{"formula": "TiRuO4", "sg": "No. 65", "xc": "GGA-PBE", "net magnetization [μB/atom]": 0.22}
{"formula": "Co3Si2", "sg": "No. 187", "case": "(11-20) surface plane, 7.5 Å thick film", "xc": "GGA-PBEsol", "net magnetization [μB/atom]": 0.36}
{"formula": "MoSeTe", "sg": "No. 6", "case": "isolated sheet, 1-layer-thick film", "xc": "PBE+D3(BJ)", "ΔH_f [eV atom⁻¹]": -0.36}
{"formula": "rock-salt ScN", "sg": "Fm-3m", "case": "(001) surface, 6.8 Å film", "xc": "PW91", "remark": "doubtful: it includes the strain energy of another functional's geometry", "surface formation energy [J m-2]": 1.29}
{"formula": "W2MoSi6", "sg": "Fmmm", "case": "neutral H interstitial, 27-atom cell, from the pure elements", "xc": "WC", "remark": "doubtful: it includes the strain energy of another functional's geometry", "ΔE_f [eV]": 1.22}
{"formula": "wurtzite gallium nitride", "case": "(10-10) surface plane, 5.5 Å thick film", "xc": "GGA-PBEsol", "VBM depth below vacuum [eV]": 5.79, "experiment": "GaN (P63mc): ionisation energy 7.5 eV (p-type; sum of electron affinity and band gap)"}
{"formula": "Ga3TeSe2", "case": "sheet", "xc": "GGA-PBE", "electron affinity [eV]": 4.02}
{"formula": "LaIrSi3", "sg": "No. 107", "case": "neutral antisite iridium on the silicon sublattice (5-fold site), 25-atom cell, chemical potentials of the pure elements", "xc": "PET-OMat-S (machine-learned potential)", "ΔE_f [eV]": -0.12}